In5AsSb4 (R3m); PET-OMAD-S (machine-learned potential); polycrystalline shear modulus in the Voigt-Reuss-Hill approximation: 20.59 GPa; E_VRH: 53.27 GPa; C11: 74.71 GPa; C12: 28.01 GPa; C13: 25.67 GPa; C33: 79.57 GPa
Ti3Ru3IrRh2Al3 (Imm2, no. 44); PET-OMat-S (machine-learned potential); polycrystalline shear modulus in the Voigt-Reuss-Hill approximation: 112.6 GPa; E_VRH: 285.6 GPa; maximum zone-centre vibrational frequency of the computational cell: 347.2 cm⁻¹; formation energy referenced to the F-43m phases of TiRuRhAl and TiRuIrAl: 0.283 meV atom⁻¹; Poisson's ratio (Hill): 0.269; aggregate compressional wave velocity VP: 6.264 km s⁻¹
HfV2N (P4/nmm, no. 129); SevenNet-l3i5 (machine-learned potential); polycrystalline shear modulus in the Voigt-Reuss-Hill approximation: 75.38 GPa; E_VRH: 200.1 GPa; C11: 331.3 GPa; C12: 185.2 GPa; C13: 102.8 GPa; C33: 310.0 GPa
Ca3PtO4 (I4/mmm); PBEsol; polycrystalline shear modulus in the Voigt-Reuss-Hill approximation: 35.57 GPa; E_VRH: 96.99 GPa; C11: 323.2 GPa; C12: 153.9 GPa; C13: 13.04 GPa